With optB86b-vdW on r²SCAN geometries, we obtain for Ru_Al in Mo3Al (space group No. 223) (chemical-potential range limited by precipitation of the pure elements or by vacancies forming spontaneously, without other compounds as competing phases) (remark: not checked against measurements) a solution energy of Ru under Mo-rich conditions, relative to bulk Ru of 0.66 eV and a solution energy of Ru under Al-rich conditions, relative to bulk Ru of 1.57 eV.
Calculations on an initially clean α-MoO3(010) slab in which 0.8 oxygen atoms per nm² have each been exchanged for 2 Cl (1.29 nm² slab cell) with r²SCAN+rVV10 (remark: a rebuilt layer, which a real surface needn't reach; from a provisional projection; the slab may be too thin) yield an average Mo-O back-bond ICOHP before surface modification (bonds that stay intact, surface Mo that receives 1 added Cl) of -5.64 eV and a mean ICOHP of the intact Mo–O back bonds after modification, for surface Mo bonded to 1 added Cl of -6.17 eV.
Calculations on a surface Ge atom (bonded to 3 Ge, and to W of the adsorbate; 0.4 Å below the adsorbate-free surface's top heavy atom; one of 2 alike) beside the adsorbed product of the step WF5* → WF4* + F* (earlier: WF6 dissociates at its bond to F) on bare Ge(100), with buckled dimers (p(2×2)) (coverage 0.78 per nm²) with r²SCAN ΔSCF on r²SCAN+rVV10 geometries (remark: its lab check passed, but had no case like this; a 3p hole stands in for the 3d one; the product may have lower forms; less sure, as electrons probably drifted into a level that the hole pulls down) yield a binding energy Eb of the germanium 3d5/2 level with respect to the vacuum level of the surface without adsorbates (calibrated to one measured line) of 33.54 eV, a Ge 3d5/2 relative binding energy (substrate line set to zero) of -0.26 eV and a ΔBE_final(Ge 3d5/2) vs. substrate peak of -0.02 eV.
Calculations on the etch step F2(g) → F (on a further Ge) + F (on its neighbour Si and the site's own Ge), with the surface's Si-Ge (the named bond) parted (the first reaction of F2 near the Ge-Si back bond of (*Si)2(*SiF)GeF) on Si0.5Ge0.5(100)-(2×1), with one F on each dimer atom (near the site: one Si atom starts bonded to Si at 2.35, Ge at 2.39, Ge at 2.40, Ge at 2.40 Å, 1.22 nm² cell) with HSE06-D3(BJ)//r²SCAN+rVV10 (remark: not checked against measurements; one random arrangement of the alloy) yield a pre-reaction adsorption energy, negative for a bound state of -0.04 eV and a reaction energy relative to the separated reactants of -4.69 eV.
Calculations on N out-diffusion at the Al-terminated γ-TiAl(110) surface (indices of the four-atom cell, the most weakly bound atom of an adsorbed layer of 4.4 N atoms/nm² (3 per cell), with the others left on the surface, from its most stable site 2.15 to 5 Å deep to that up to 2.15 Å deep) with rev-vdW-DF2 (remark: not checked against measurements; the shallow and deep sites lie at nearly one depth) yield an overall barrier height excluding zero-point energy of 2.17 eV, a ΔZPE‡ of -0.03 eV and an attempt frequency ν0 (T = 300 °C) of 8.2e+12 s⁻¹.
Calculations on the reaction Al(C2H5)3* → Al(C2H5)2* + C2H5* on Al/Rh-terminated RhAl(110) precovered with 3.0 PF3 per nm² (1.01 nm² cell) with rev-vdW-DF2 (remark: the layer rearranges into a higher form than its reference, and a lower one may exist) yield an Al-C separation at the saddle point for the dissociating bond of 2.78 Å, a magnitude of the imaginary vibrational wavenumber at the saddle point, slab kept rigid of 104 cm-1, a net atomic Bader charges summed over the adsorbate in the transition state of 0.35 e and a ZPE correction to Ea,fwd of -0.03 eV.
Calculations on randomly distributed substitutional Mg on Rh sites in metallic rhodium (Rh) (space group No. 225) (2.9 defects per 100 lattice sites) with DFT-PBEsol yield a density ρ of 12.4 g/cm^3 and a volumetric strain with respect to the ideal crystal with an equal number of sites (error bar of at least 0.5 percentage points) of 0.4 %.
Calculations on a vacant oxygen site near the boundary between the Al2O3 overlayer and arsenic-terminated GaAs(001) (2.2 Å into the amorphous Al2O3 from interface 1, the upper (001) face of GaAs terminated in arsenic, at a site bonded to 4 aluminum atoms) with DFT-HSE06 (remark: one site in one model) yield a total spin magnetic moment (q = +1) of 1 μB, a shortest Al-Al distance across the vacancy in charge state +1 of 2.94 Å and a max. Hirshfeld spin per atom (Al, q = +1) of 0.46 μB.
With r²SCAN ΔSCF, we obtain for a Ta atom (bonded to 1 O at 2.02 Å and 5 N at 2.14 to 2.34 Å; bonded to the added O; 4.3 Å into the electrode from the electrode's other outer plane) at interstitial O (3.3 Å into the electrode from the electrode's outer plane) in a stack of amorphous Al2O3 sandwiched between TaN(001) electrodes with 4.8 additional O atoms/nm² (remark: atoms' shifts narrowly missed their lab check; one small model of the interface; the stack has a lower, rebuilt form; includes a wider rearrangement of the stack) a Ta 4f binding-energy shift from gaseous TaF5 (Fermi-level reference for the solid, vacuum-level reference for the gas) of -11.80 eV and a Ta 4f binding energy shift with respect to the average peak position within the electrode without the defect of -0.06 eV.
Calculations on an In atom (bonded to 6 O at 2.08 to 2.29 Å) in amorphous In-Zn-O with In:Zn = 5:1 (pristine, quenched model 6) with LAK on r²SCAN geometries (remark: such values missed their lab check, which had only other elements; a learned potential made the glass) yield a nuclear quadrupole interaction constant C_Q(¹¹⁵In) of -229 MHz.
With r²SCAN+rVV10 + transition-state theory with a kT/h prefactor, we obtain for an intact C-O bond near the SiO2/4H-SiC interface on the (1-100) face (0.4 Å into the amorphous SiO2 from interface 1, total charge 0, reaction: C-O + H2 → C-H + H-O) (remark: one path at one site in one model; may include a change elsewhere in the stack; not checked against measurements) a log10 of the zero-point-energy-corrected forward reaction frequency in Hz (s⁻¹) at 125 °C of -18.0, a log10 of the zero-point-energy-corrected forward reaction frequency in Hz (s⁻¹) at 400 °C of -5.2, a log10(k_rev/s⁻¹) with zero-point energy correction at 125 °C of -35.3 and a log10(k_rev/s⁻¹) with zero-point energy correction at 400 °C of -15.4.
With DFT-r2SCAN, we obtain for Si at the Ta Σ3 (111) symmetric tilt GB with [1-10] tilt axis (bcc) (areal solute density 1/0.76 nm⁻²) (remark: only its sign was checked against measurements; the host has moments that may be an artifact) a free-surface minus interface segregation energy per solute atom (Rice-Wang, negative = embrittling), with the most stable site on either fracture surface of 0.15 eV and a change in work of separation per unit area (solute at its most stable site on either fracture surface) of 0.03 J/m².
Calculations on an O atom (neighbours Ga at 1.84 Å (which has 4 O), Ga at 2.05 Å (5 O), In at 2.21 Å (6 O), In at 2.43 Å (6 O); 2.68 Å from the defect) at an O vacancy (charge 0; the missing O was bonded to 1 In and 2 Ga; nearest metals Ga at 1.5 Å, In at 2.1 Å, Ga at 2.1 Å, In at 3.0 Å and In at 3.5 Å) in amorphous In-Ga oxide (In:Ga = 2:1) with DFT-r2SCAN (remark: not checked against measurements; a learned potential made the glass; with the core hole its sign may differ) yield an initial-state O 1s core-level binding energy shift relative to the O average in the defect-free film of 0.69 eV and an initial-state oxygen 1s core-electron binding energy minus that of the same atom without the defect of 0.34 eV.
With DFT-r2SCAN, we obtain for an O atom (neighbours In at 2.09 Å (which has 6 O), In at 2.11 Å (3 O), In at 2.12 Å (5 O); 3.29 Å from the defect) at an O vacancy holding one H (charge 0; as H on metal; the missing O was bonded to 1 In and 2 Zn; nearest metals Zn at 1.6 Å, Zn at 2.0 Å, In at 2.1 Å, Zn at 3.8 Å and In at 4.0 Å) in amorphous InGaZnO4 of low density (5.24 g/cm³) (remark: not checked against measurements; a learned potential made the glass; it may ionize in a larger cell; this form is never the stable one in HSE06) a ¹⁷O a_iso of -89.0 MHz, a ¹⁷O hyperfine tensor eigenvalue closest to zero of -79.0 MHz, an intermediate-magnitude principal component of the oxygen-17 hyperfine interaction of -80.0 MHz and a largest-magnitude principal component of the oxygen-17 hyperfine interaction of -109 MHz.
With transition-state theory on rev-vdW-DF2//r²SCAN+rVV10, we obtain for the reaction N-GaCl2* + NH3 → N-GaCl(NH2)* + HCl (co-reactant's ligand exchange; following N-H* + GaCl3 → N-GaCl2* + HCl; the grafted Ga is bonded to one N and one NH2 of the surface) on GaN(10-10) surface with one NH2 bonded to each topmost Ga atom and one H to each topmost N atom (A_cell = 0.99 nm²) (remark: r2SCAN+rVV10 missed its lab check on barriers; a higher saddle may lie on the way; the products lie above the transition state) a log_10 k(300 °C) for barrier crossing by the adsorbed reactant (k in s⁻¹) of 4.9 and a log_10 k(400 °C) for barrier crossing by the adsorbed reactant (k in s⁻¹) of 5.8.
Calculations on Si-C bond cleavage of the SiF3-C6H5 cluster by F⁻ in aqueous solution (pristine or plasma-exposed low-k film model) (microsolvated by 3 extra waters, 1 mol/L etchant, associative route) with PBE0-D3(BJ)/SMD//B3LYP-D4 (remark: this method missed its lab check) yield a Gibbs energy change from the separated reactants to the first intermediate (adduct) at 25 °C of -12.1 kJ/mol, a G(TS2) − ΣG(isolated reactants) for the Si–O bond-forming step at 25 °C of 13.3 kJ/mol, a ΔG(IM2) relative to isolated reactants (adduct, T = 25 °C) of 9.5 kJ/mol, a Gibbs energy of the third transition state relative to the separated reactants (Si-C breaking and H transfer, 25 °C) of 100.5 kJ/mol and a G(product complex) − G(separated reactants) at 25 °C of -105.0 kJ/mol.
With TASK on r²SCAN+rVV10 geometries, we obtain for 2H-MoSe2 (space group P63/mmc) doped with 2.0×10²¹ cm⁻³ iodine occupying 6.25% of the selenium sites (bulk layered host at its undoped r2SCAN+rVV10 lattice constants, regularly spaced neutral dopants, without spin-orbit effects) (remark: not checked against measurements) an I contribution to the conduction band minimum of 5.0 % and a minority-minus-majority spin splitting of the conduction band minimum (CBM) of 0.127 eV.
Calculations on CH3CH2O adsorbed on Mo(110) precovered with 5.3 I per nm² (1.12 nm² cell) with RPBE//rev-vdW-DF2 (remark: the same calculation in rev-vdW-DF2 missed its lab check on clean surfaces; the layer rearranges into a higher form than its reference, and a lower one may exist) yield an E_f [CH4(g)/H2O(g)/H2(g) reference] of 1.98 eV and a ΔE_ads relative to the clean surface (positive = weaker adsorption) of 1.01 eV.
With r²SCAN with half a core hole, we obtain for an O atom (neighbours In at 2.11 Å (which has 5 O), In at 2.16 Å (5 O), In at 2.19 Å (6 O), Zn at 2.19 Å (5 O)) in amorphous In-Ga-Zn-O (In:Ga:Zn = 5:1:6) (quenched, defect-free, sample ID 5, 1 eV broadening applied, energy calibrant: measured ZnO peak) (remark: such values missed their lab check; a learned potential made the glass) a rising-edge energy at 0.25 Mb in the O K-edge absorption spectrum of 531.68 eV, an O K-edge XAS centroid (528–548 eV) of 538.32 eV, a position of the 1st of 2 absorption peaks at the O K edge of 533.8 eV and an energy of the 2nd of 2 peaks in the O K-edge XANES of 537.7 eV.
Calculations on germanium diffusing by the vacancy mechanism in tungsten monocarbide (WC) (space group No. 187) (substituting for W, as a complex with a vacant W site) with optB86b-vdW on r²SCAN geometries (remark: the same calculation in r2SCAN missed its lab check) yield an activation energy for diffusion with a frozen-in vacancy concentration of 2.74 eV.
With rev-vdW-DF2, we obtain for the elementary step CH3CH(CH3)NCHCNCH(CH3)CH3* → CH3CH(CH3)NCHCNC(CH3)CH3* + H* at the Co/Si-terminated (110) surface of CoSi2 (remark: not checked against measurements) a ΔrE for separately adsorbed species of 0.36 eV.
With ωB97M-V//ωB97X-D3(BJ), we obtain for the gas-phase dissociative electron attachment e⁻ + SnCpMe3 → SnCpMe2⁻ + CH3 (remark: not checked against measurements) a 0 K thermochemical threshold energy of 0.82 eV.
With DFT-r2SCAN, we obtain for a Zn atom (bonded to 5 O; 3.30 Å from the defect) at interstitial H (charge -1; as H on metal; nearest metals Zn at 1.7 Å, Zn at 1.7 Å, Zn at 1.7 Å, Zn at 3.3 Å and Zn at 3.4 Å) in amorphous In-Zn oxide (In:Zn = 1:5) (remark: such values missed their lab check; a learned potential made the glass; usually not the lowest form at this charge; the sign means little, as η is near 1) a ⁶⁷Zn C_Q of -7.9 MHz and an electric field gradient asymmetry parameter of 0.95.
Calculations on an O atom (bonded to 2 Si at 1.61 to 1.66 Å with an angle of 134°; 2.6 Å from the defect's centre; 3.7 Å into the amorphous SiO2 from the electrode's outer plane) at an O vacancy (3.9 Å into the amorphous SiO2 from the electrode's outer plane) in a stack of amorphous SiO2 between TiN(001) electrodes with 1.7 more O per nm² with PBEsol ΔSCF on r²SCAN geometries (remark: atoms' shifts narrowly missed their lab check; one small model of the interface; the oxide's binding energies are probably too high) yield a Fermi-level-referenced O 1s binding energy (calibrated with one measured line) of 532.52 eV.
Calculations on the aqueous reaction Si(NH2)(OH)2-NH2 + H2F3⁻ (Si–N scission, SiN_x cluster model) (microsolvated by 3 extra waters, 1 mol/L etchant, associative route) with r²SCAN-D4/SMD//B3LYP-D4 (remark: this method missed its lab check; ωB97M-V's Si-N barriers are far below those from measured etch rates) yield a ΔG‡ at 25 °C (maximum rise in G from the reactants or any prior minimum) of 33.3 kJ/mol and a log10 of the Eyring rate constant per bond (s⁻¹) at 25 °C and 1 M etchant of 7.0.
Calculations on Fe_i in hafnon (hafnium orthosilicate) (optimal growth conditions for doping, Fe at 0 eV on a chemical-potential scale where the pure element is 0) with r²SCAN with HSE06 band edges (remark: a lower state may be missing; not checked against measurements) yield a ΔEf(q = +2) with the Fermi energy at the VBM of -3.26 eV, a ΔEf(q = +1) with the Fermi energy at the VBM of 0.29 eV, a ΔEf(q = 0) with the Fermi energy at the VBM of 5.45 eV, a ΔEf(q = -1) with the Fermi energy at the VBM of 11.12 eV, a ΔEf(q = -2) with the Fermi energy at the VBM of 16.93 eV and a ΔHf (EF = E_VBM + Eg/2) of 3.91 eV.
Calculations on a recoiling As atom in AlAs (space group F-43m) (bonded to 4 Al, 144-atom cell at 0 K, kicked about 3° off [110], 33° from pointing at a bonded neighbour, on a line that passes 0.2 Å from the As atom 4.0 Å ahead, one trajectory after a recoil of 32.6 eV) with PBEsol on r²SCAN geometries (remark: not checked against measurements) yield a highest potential energy of any trajectory frame, referenced to the ideal crystal of 21.27 eV.
Calculations on antipolar orthorhombic (Pbca) ZrO2 with Al on 12.5% of the cation sites and compensating vacancies on 3.12% of the O sites, with the dopants filling adjacent cation planes in turn, normal to the polar phase's a axis (stress-free, Zr28Al4O62 cell) with HSE06 on r²SCAN+rVV10 geometries (remark: not checked against measurements; the polar phase is strongly distorted) yield a HOMO energy relative to the polar Pca2_1 phase, anion-aligned of 0.11 eV and a CBO with respect to the polar Pca21 phase, aligned at the anions of -0.10 eV.
Calculations on SiH3Cl* → SiH3* + Cl* over Ni/Si-terminated NiSi(111) carrying 1.9 dmap/nm² (1.54 nm² cell, dmap: 1-dimethylamino-2-propoxide) with RPBE//rev-vdW-DF2 (remark: the layer has a lower arrangement that the search missed; the barrier may be too low, as DFT didn't follow the whole path; the reactant is unbound in this method, so this means little) yield an activation energy from the adsorbed reactant of 0.23 eV.
Calculations on a C atom (bonded to 3 H and C) of intact adsorbed acetic acid on bare Pt(111) (coverage 0.94 per nm²) with r²SCAN on r²SCAN+rVV10 geometries yield a ground-state QTAIM charge of C of 0.04 e.
With rev-vdW-DF2, we obtain for the reaction Ru(Me-amd)2(CO)2* → Ru(Me-amd)(CO)2* + Me-amd* on Ru(0001) precovered with 3.8 NH per nm² (1.59 nm² cell, Me-amd: N,N'-dimethylacetamidinate) (remark: this method missed its lab check on clean surfaces' barriers; the barrier may be far too high, as the path may not begin at the reactant's lowest pose; the clean surface was searched harder than the layer; DFT didn't follow the whole path) a coverage-induced shift of the transition-state energy from its clean-surface value, both relative to the gas phase of 1.24 eV.
Calculations on Rh_Y in rhombohedral yttrium oxide fluoride with DFT-HSE06 yield a zero-phonon line for hole capture in charge state -2 of 3.74 eV, a relaxation energy for hole capture in charge state -2 of 1.25 eV, an average phonon energy ⟨ħω⟩ for hole trapping at a defect of charge -2 of 60 meV, a S (Huang–Rhys, lower bound) for h⁺ capture at q = -2 of 20.9, a classical activation energy for non-radiative capture of a hole by the defect with charge -2 of 1.25 eV and an emission peak energy for radiative hole capture in charge state -2 of 2.50 eV.